Computed values

r2SCAN run on FrCm(SeO4)2 (space group P-3) finished: nearest-neighbour bond length d(Se–O) = 1.62 angstrom, Cm–O nearest-neighbor distance = 2.33 angstrom, nearest-neighbour bond length d(Fr–O) = 3.35 angstrom
r²SCAN+U run on C2CaCuO6 (space group P-1) finished: nearest-neighbour bond length d(C–O) = 1.26 angstrom, nearest-neighbour bond length d(Cu–O) = 1.97 angstrom, nearest-neighbour bond length d(Ca–O) = 2.35 angstrom
r2SCAN run on Ca2HoSbO6 (space group R3) finished: nearest-neighbour bond length d(Sb–O) = 1.98 angstrom, nearest-neighbour bond length d(Ho–O) = 2.18 angstrom, nearest-neighbour bond length d(Ca–O) = 2.32 angstrom
r²SCAN+rVV10 run on Br6INa2Pd (space group P1) finished: nearest-neighbour bond length d(Pd–Br) = 2.49 angstrom, nearest-neighbour bond length d(I–Br) = 2.71 angstrom, nearest-neighbour bond length d(Na–Br) = 2.86 angstrom
r2SCAN run on Ba2CmTaO6 (space group R-3) finished: nearest-neighbour bond length d(Ta–O) = 2.00 angstrom, Cm–O nearest-neighbor distance = 2.32 angstrom, nearest-neighbour bond length d(Ba–O) = 2.75 angstrom
r2SCAN run on B4PdSc (space group Pbam) finished: closest B–B contact distance = 1.70 angstrom, nearest-neighbour bond length d(Pd–B) = 2.24 angstrom, nearest-neighbour bond length d(Sc–B) = 2.55 angstrom
r²SCAN+U run on CuO6PdRh2 (space group Cmmm) finished: nearest-neighbour bond length d(Pd–O) = 1.92 angstrom, nearest-neighbour bond length d(Rh–O) = 1.95 angstrom, nearest-neighbour bond length d(Cu–O) = 2.08 angstrom
r2SCAN run on Mg2Ga2Al3 (space group C2/m) finished: closest Ga–Ga contact distance = 2.50 angstrom, nearest-neighbour bond length d(Ga–Al) = 2.62 angstrom, nearest-neighbour bond length d(Mg–Ga) = 2.72 angstrom
r2SCAN run on CuFeNiPt (space group I-4m2) finished: nearest-neighbour bond length d(Fe–Ni) = 2.58 angstrom, nearest-neighbour bond length d(Fe–Pt) = 2.58 angstrom, nearest-neighbour bond length d(Ni–Cu) = 2.58 angstrom
r2SCAN run on Ni4Sn4Sr3 (space group Immm) finished: nearest-neighbour bond length d(Ni–Sn) = 2.52 angstrom, nearest-neighbour bond length d(Sr–Ni) = 3.29 angstrom
r2SCAN run on Be2H6Sr (space group C2/m) finished: nearest-neighbour bond length d(Be–H) = 1.39 angstrom, nearest-neighbour bond length d(Sr–H) = 2.50 angstrom
r²SCAN+rVV10 run on Cl8In2RbTa (space group P2/m) finished: nearest-neighbour bond length d(Ta–Cl) = 2.33 angstrom, nearest-neighbour bond length d(In–Cl) = 2.81 angstrom, nearest-neighbour bond length d(Rb–Cl) = 3.32 angstrom